Computed values

compound & system & theory & remark & stable charge from the valence band maximum to the conduction band minimum of In$_{0.5}$Ga$_{0.5}$As [e] \\
\hline
Ga dangling bond with As, As, O back bonds plus an extra Cl, near the interface of Al$_2$O$_3$ and cation-terminated In$_{0.5}$Ga$_{0.5}$As(001) & depth 0.3 Å in In$_{0.5}$Ga$_{0.5}$As from interface 2, between its lower cation-terminated (001) face and Al$_2$O$_3$ & DFT (r2SCAN) & one site in one model; shallow levels aren't counted; a lower structure may be missing; the passivant also bonds to other atoms & 0.00 \\